Computed values

Task: estimate the rev-vdW-DF2 result for the elementary step CH2OH* → CH2* + OH* on Si-terminated RhSi(011) in the MnP structure (b < a < c setting) (remark: not checked against measurements).
Answer: reaction energy (each species adsorbed separately) -1.18 eV